Calculated properties

Calculations on cyclo-CH$_2$CH$_2$CHCHCH/CoAl(110) (Al/Co termination) with rev-vdW-DF2 yield a net charge of the adsorbed species by Bader analysis of -0.63 e, a work function change upon adsorption at one adsorbate per 0.91 nm² of -0.73 eV and a highest-frequency harmonic mode of the adsorbate of 3034 cm⁻¹.

Calculations on interstitial Ta in α-quartz GeO2 (P3121) with r2SCAN with HSE06 band edges (remark: a lower state may be missing; spin-orbit coupling matters here, and is left out; less sure for a partly filled d or f shell; an unsure finite-size correction; a charge may not be stable; the host's gap may be too narrow; the guest may have taken a host atom's site) yield a (5+/4+) transition level above the valence band of 1.04 eV, a (5+/4+) transition level below the conduction band of 4.44 eV, a (4+/3+) transition level above the valence band of 1.09 eV and a (4+/3+) transition level below the conduction band of 4.40 eV.

With harmonic transition-state theory on rev-vdW-DF2, we obtain for the reaction O2* → 2 O* on Sc/Si-terminated ScSi(010) (axes c < a < b) (remark: this method missed its lab check on barriers; the program warned about an electronic state; it probably has a faster way to split) a log10(k$_f$/s⁻¹) at 200 °C of 10.5, a log10(k$_f$/s⁻¹) at 300 °C of 10.9, a log10(k$_f$/s⁻¹) at 400 °C of 11.3, a log10 k$_b$ (s⁻¹ per site, unit coverages) at 300 °C of -23.5 and a log10 of the reactive sticking coefficient at 300 °C of 0.0.

With RPBE, we obtain for the C-decorated (10$\bar{1}$3)[1$\bar{2}$10] symmetric tilt grain boundary in hcp Ru (1.5 solute atoms per nm²) (remark: the same calculation in r2SCAN missed its lab check) an E$_{seg}$ at the most stable site (reference: most stable site in bulk Ru, negative = bound) of -1.19 eV.

With LAK, we obtain for interstitial B in a stack of monoclinic ZrO$_2$(010) between TiN(001) electrodes with 5.5 extra O per nm² (1.2 Å from the electrode's outer plane at interface 1, 9.2×10¹³ per cm²) (remark: one site in one model) a defect-induced gain in Bader electrons of the electrode of 1.57 and a QTAIM atomic charge of B of 2.40 e.

With transition-state theory on rev-vdW-DF2//r2SCAN+rVV10, we obtain for the reaction (O)2AlCl* + H2O → (O)2Al(OH)* + HCl (co-reactant's ligand exchange; following O-H* + AlCl3 → O-AlCl2* + HCl and then O-H* + O-AlCl2* → (O)2AlCl* + HCl; the grafted Al is bonded to two O and one OH of the surface) on (0001)-oriented α-Al$_2$O$_3$ with a hydroxylated surface, 15.3 bridge-bonded OH per nm² (1.37 nm² cell) (remark: r2SCAN+rVV10 missed its lab check on barriers; the products lie above the transition state; the saddle may be that of another motion) a log10 of the reaction rate per free site in s⁻¹ from the gas at 1 Torr and 100 °C of 3.8, a log10 of the reaction rate per free site in s⁻¹ from the gas at 1 Torr and 200 °C of 3.4, a log10 of the reaction rate per free site in s⁻¹ from the gas at 1 Torr and 300 °C of 3.2, a log10 of the reaction rate per free site in s⁻¹ from the gas at 1 Torr and 400 °C of 3.1, a log10(k/s⁻¹) from the adsorbed state at 100 °C of 6.5 and a log10(k/s⁻¹) from the adsorbed state at 200 °C of 7.7.

Calculations on the reaction N-H* + W(NtBu)2(NMe2)2 → N-W(NtBu)2(NMe2)* + HNMe2 (first ligand exchange) on β-Si$_3$N$_4$ (0001) surface with NH$_2$ and NH densities of 6.0 and 6.0 nm⁻², respectively (1.50 nm² cell) with rev-vdW-DF2//r2SCAN+rVV10 (remark: not checked against measurements) yield an adsorption energy before reaction, E(adsorbed) − E(separated) of -0.68 eV, a reaction energy with both reactants and products at infinite separation of -0.46 eV, a reaction energy for the lowest-energy site found, between separated reactants and separated products of -0.55 eV, a pre-desorption reaction energy, from separated reactants to adsorbed products of -0.34 eV and an E$_{des}$ of the gaseous product of -0.12 eV.

Calculations on the Σ39 (111) twist grain boundary in fcc Al with DFT-PBEsol (remark: the same calculation in r2SCAN missed its lab check) yield a grain boundary formation energy of 0.246 J/m2.

With LAK on r2SCAN geometries, we obtain for an In atom (with a share of the trapped electrons; neighbours O at 2.10, 2.20 and 2.21 Å; nearest metal In at 2.86 Å; 1.7 Å from the defect) at an O vacancy holding one H (charge -1; as H on metal; the missing O was bonded to 1 In, 1 Ga and 2 Zn; nearest metals In at 1.7 Å, In at 2.1 Å, Zn at 2.2 Å, Ga at 2.7 Å and Zn at 3.2 Å) in amorphous In-Ga-Zn-O (In:Ga:Zn = 1:1:2) (remark: such values missed their lab check, which had only other elements; a learned potential made the glass; metals trap two of the electrons, and in HSE06 such forms are almost never as stable as charge +1; includes a lasting rearrangement of the glass) a ¹¹⁵In C_Q of -258 MHz and an electric field gradient asymmetry parameter of 0.46.

Calculations on Ge at the Co position in fluorite-type cobalt disilicide (Fm$\bar{3}$m, No. 225) with DFT-PBEsol (remark: not checked against measurements) yield a ΔE$_f$ at a hydrostatic volume change ΔV/V$_0$ = -1.5% of 197 meV, a ΔE$_f$ at a hydrostatic volume change ΔV/V$_0$ = +1.5% of -194 meV, a change in defect formation energy at -2% biaxial strain in the (001) plane of 220 meV, a change in defect formation energy at +2% biaxial strain in the (001) plane of -204 meV, a ΔE$_f$ at -1% strain under uniaxial stress along [100] of 31 meV and a ΔE$_f$ at +1% strain under uniaxial stress along [100] of -31 meV.

Calculations on zinc-doped tetragonal ZrO$_2$ (space group P42/nmc) with Zn on 3.12% of its cation sites and compensating vacancies on 1.56% of its O sites (clamped to the polar phase's (111) plane at -2% biaxial strain, in its own lowest orientation, one quasi-random Zr31ZnO63 cell) with r2SCAN+rVV10 (remark: not checked against measurements) yield a mean optical dielectric constant of 5.04.

Calculations on an O atom (bonded to 1 In and 3 Zn; 2.98 Å from the defect) at an O vacancy (charge +2; the missing O was bonded to 1 Ga and 2 Zn; nearest metals Zn at 2.0 Å, Zn at 2.0 Å, Ga at 2.6 Å, Ga at 2.9 Å and In at 3.7 Å) in glassy InGaZnO$_4$ with DFT-r2SCAN (remark: such values missed their lab check; a learned potential made the glass; includes a lasting rearrangement of the glass) yield a ¹⁷O quadrupolar coupling constant C_Q of -3.05 MHz and an electric field gradient asymmetry parameter of 0.38.

With transition-state theory on HSE06-D3(BJ)//r2SCAN+rVV10, we obtain for benzaldehyde adsorbed on a-SiO$_2$ (4.1 OH/nm²) (1.45 nm² cell) (remark: not checked against measurements; one patch of a glass that a learned potential made; the slab has a lower form) an Arrhenius E$_a$ for molecular desorption at 250 °C of 1.31 eV, a decadic logarithm of the molecular desorption rate constant in s⁻¹ at 150 °C of 2.9, a decadic logarithm of the molecular desorption rate constant in s⁻¹ at 250 °C of 5.9, a decadic logarithm of the molecular desorption rate constant in s⁻¹ at 350 °C of 7.9 and a decadic logarithm of the molecular desorption rate constant in s⁻¹ at 450 °C of 9.3.

With scalar-relativistic MP2, we obtain for a free pair of neutral palladium and thallium atoms (lowest electronic state found, head-on collision, by centre-of-mass energy) (remark: not checked against measurements; lacks spin-orbit coupling, which matters here) an internuclear separation at closest approach for E = 1 eV of 1.995 Å, an internuclear separation at closest approach for E = 3 eV of 1.906 Å, an internuclear separation at closest approach for E = 10 eV of 1.739 Å, an internuclear separation at closest approach for E = 30 eV of 1.531 Å, an internuclear separation at closest approach for E = 100 eV of 1.264 Å and an internuclear separation at closest approach for E = 300 eV of 1.007 Å.

Calculations on the appearance of H⁺ from gaseous SnH$_2$Br under electron impact (co-products: SnHBr + 2 e⁻) with B2GP-PLYP-D3(BJ)//ωB97X-D3(BJ) (remark: not checked against measurements) yield a thermodynamic threshold (T = 0 K) of 15.05 eV.

With rev-vdW-DF2, we obtain for the surface reaction N$_2$H$_4$* + I* ⟶ NH$_2$NH* + HI* on the N/Ti-terminated TiN(100) slab (remark: not checked against measurements) a Δ$_r$E for separately adsorbed species of 1.62 eV.